{"compound": "Co3PdNi", "space_group": "Cmcm", "system": "(001) surface, 6.0 Å film", "method": "PBEsol", "mean nearest-neighbour distance [Å]": 2.418, "film thickness (nucleus to nucleus) [Å]": 4.429, "smallest interatomic separation [Å]": 2.355}
{"compound": "Ca1 Co1 Ga4 (001)", "space_group": "Pmma", "system": "13.5 Å thick film", "method": "r2SCAN", "mean nearest-neighbour distance [Å]": 2.522, "film thickness (nucleus to nucleus) [Å]": 11.97, "smallest interatomic separation [Å]": 2.291}
{"compound": "InAl3As3Sb", "space_group": "P3m1", "system": "(11-20) surface, 4.2 Å film", "method": "HSE06", "mean nearest-neighbour distance [Å]": 2.454, "film thickness (nucleus to nucleus) [Å]": 2.868, "smallest interatomic separation [Å]": 2.394}
{"compound": "Cu1 Ni2 Zr1 (100)", "space_group": "I4/mmm", "system": "5.7 Å thick film", "method": "r2SCAN", "mean nearest-neighbour distance [Å]": 2.530, "film thickness (nucleus to nucleus) [Å]": 4.113, "smallest interatomic separation [Å]": 2.425}
{"compound": "Al3 Mn1 Rh2 (101)", "space_group": "P4/mmm", "system": "11.2 Å thick film", "method": "PBEsol", "mean nearest-neighbour distance [Å]": 2.503, "film thickness (nucleus to nucleus) [Å]": 10.08, "smallest interatomic separation [Å]": 2.447}
{"compound": "Au2 Co1 Zn5", "system": "(100) slab, ~8 Å thick, indexed on the ordered crystal's axes, outermost Au replaced by Pt", "method": "PBEsol", "mean nearest-neighbour distance [Å]": 2.504, "height difference Δz between the highest and lowest atoms [Å]": 6.133, "separation between a replacement atom and the closest atom in the rest of the thin film [Å]": 2.557}
{"compound": "Mo1 S3 Se1 V1", "space_group": "Cm", "system": "free-standing 2D crystal, 1-layer", "method": "r2SCAN+D3(BJ)", "mean nearest-neighbour distance [Å]": 2.374, "height difference Δz between the highest and lowest atoms [Å]": 3.175, "cell length a [Å]": 3.208, "unit cell dimension b [Å]": 5.573}
{"compound": "K2 Pd1 S2 (100)", "space_group": "Pbam", "system": "10.2 Å thick film", "method": "HSE06", "mean nearest-neighbour distance [Å]": 2.653, "film thickness (nucleus to nucleus) [Å]": 9.274, "smallest interatomic separation [Å]": 2.344}
{"compound": "ScZrIn", "system": "(100) film, about 8 Å thick, with Ga for the outermost In", "method": "PBEsol", "mean nearest-neighbour distance [Å]": 2.943, "height difference Δz between the highest and lowest atoms [Å]": 6.683, "separation between a replacement atom and the closest atom in the rest of the thin film [Å]": 2.861}
{"compound": "Cu1 Fe1 Pd2 (100)", "space_group": "I4/mmm", "system": "9.7 Å thick film", "method": "PBEsol", "mean nearest-neighbour distance [Å]": 2.573, "film thickness (nucleus to nucleus) [Å]": 7.769, "smallest interatomic separation [Å]": 2.533}
{"compound": "Al2 Au1 La1 Pt1", "system": "(100) slab, ~9 Å thick, indexed on the ordered crystal's axes, outermost Al replaced by Cd", "method": "PBEsol", "mean nearest-neighbour distance [Å]": 2.637, "height difference Δz between the highest and lowest atoms [Å]": 7.680, "separation between a replacement atom and the closest atom in the rest of the thin film [Å]": 2.718}
{"compound": "BaCrO4", "space_group": "Cmcm", "system": "(100) surface, 7.7 Å film", "method": "HSE06", "mean nearest-neighbour distance [Å]": 1.802, "film thickness (nucleus to nucleus) [Å]": 6.467, "smallest interatomic separation [Å]": 1.603}
{"compound": "Mg1 Pt2 Ta1", "system": "(110) slab, approximately 12 Å thick, with Cd on the outermost Mg sites", "method": "PBEsol", "mean nearest-neighbour distance [Å]": 2.747, "height difference Δz between the highest and lowest atoms [Å]": 10.91, "separation between a replacement atom and the closest atom in the rest of the thin film [Å]": 2.907}
{"compound": "Ag1 Mg4 Pd1 Pt2 (11-20)", "space_group": "R-3m", "system": "6.7 Å thick film", "method": "r2SCAN", "mean nearest-neighbour distance [Å]": 2.679, "film thickness (nucleus to nucleus) [Å]": 4.726, "smallest interatomic separation [Å]": 2.599}
{"compound": "Fe1 Mn1 (11-20)", "space_group": "P-6m2", "system": "7.3 Å thick film", "method": "PBEsol", "remark": "doubtful", "mean nearest-neighbour distance [Å]": 2.368, "film thickness (nucleus to nucleus) [Å]": 6.248, "smallest interatomic separation [Å]": 2.340}
{"compound": "Ba1 O2 Sr1 (11-20)", "space_group": "P-6m2", "system": "7.3 Å thick film", "method": "r2SCAN", "mean nearest-neighbour distance [Å]": 2.444, "film thickness (nucleus to nucleus) [Å]": 5.880, "smallest interatomic separation [Å]": 2.404}
{"compound": "fluorite CeO2 (311)", "system": "9.8 Å thick film", "method": "HSE06", "mean nearest-neighbour distance [Å]": 2.182, "film thickness (nucleus to nucleus) [Å]": 8.678, "smallest interatomic separation [Å]": 1.986}
{"compound": "O4 Sn1 V1 (110)", "space_group": "I41md", "system": "4.6 Å thick film", "method": "r2SCAN", "mean nearest-neighbour distance [Å]": 1.825, "film thickness (nucleus to nucleus) [Å]": 4.266, "smallest interatomic separation [Å]": 1.729}
{"compound": "Ga2 N5 Sc3 (010)", "space_group": "Immm", "system": "8.9 Å thick film", "method": "HSE06", "mean nearest-neighbour distance [Å]": 2.138, "film thickness (nucleus to nucleus) [Å]": 6.727, "smallest interatomic separation [Å]": 2.100}
{"compound": "Hf1 N1 Zr2 (100)", "space_group": "Cmc21", "system": "8.0 Å thick film", "method": "r2SCAN", "mean nearest-neighbour distance [Å]": 2.172, "film thickness (nucleus to nucleus) [Å]": 6.363, "smallest interatomic separation [Å]": 2.100}
{"compound": "InSn", "space_group": "P-6m2", "system": "(11-20) surface, 9.7 Å film", "method": "PBEsol", "mean nearest-neighbour distance [Å]": 3.118, "film thickness (nucleus to nucleus) [Å]": 7.902, "smallest interatomic separation [Å]": 3.093}
{"compound": "Au3 Cu1 Mg4 (11-20)", "space_group": "R-3m", "system": "4.6 Å thick film", "method": "r2SCAN", "mean nearest-neighbour distance [Å]": 2.720, "film thickness (nucleus to nucleus) [Å]": 2.822, "smallest interatomic separation [Å]": 2.697}
{"compound": "CoPd3", "space_group": "R-3m", "system": "(11-20) surface, 5.4 Å film", "method": "PBEsol", "mean nearest-neighbour distance [Å]": 2.484, "film thickness (nucleus to nucleus) [Å]": 4.019, "smallest interatomic separation [Å]": 2.313}
{"compound": "Ta3Mn", "space_group": "P4/mmm", "system": "(110) surface, 6.6 Å film", "method": "r2SCAN", "mean nearest-neighbour distance [Å]": 2.644, "film thickness (nucleus to nucleus) [Å]": 4.448, "smallest interatomic separation [Å]": 2.511}